[transition-state theory on PBE0-D3(BJ)] gas-phase reaction SiMe2(NMe2)2 + NH3 → SiMe2(NH2)(NMe2) + HNMe2 (remark: not checked against measurements; the barrier from the reactants' complex may be much higher): log10 k_eff (s⁻¹) per molecule at 100 Pa co-reactant pressure and 200 °C = -12.6, log10 k_eff (s⁻¹) per molecule at 100 Pa co-reactant pressure and 300 °C = -10.0, log10 k_eff (s⁻¹) per molecule at 100 Pa co-reactant pressure and 400 °C = -8.2